ordinary Si-Si bond with an additional nitrogen atom close to the interface between SiO₂ and Si₀.₅Ge₀.₅(001) coherently strained to Si, located in Si₀.₅Ge₀.₅, interface 1 at a distance of 1.6 Å by r2SCAN (remark: one site in one model; the defect moves or rebonds away from this site; its rebonding leaves an atom further out short of a bond; the same calculation in HSE06 missed its lab check) => transition level above valence band of Si0.5Ge0.5 (+1/-1) 0.21 eV
one Br atom on free-standing graphene with a six-atom hole (one ring) whose 6 rim atoms each carry one H by HSE06-D3(BJ) on r²SCAN+rVV10 geometries (remark: barely checked against measurements) => binding energy (at its deepest site, against the free atom, positive if bound) 1.12 eV, energy relative to ½ Br2 (at its deepest site) 0.03 eV, energy relative to an adatom on the pristine sheet (at its deepest site) -0.54 eV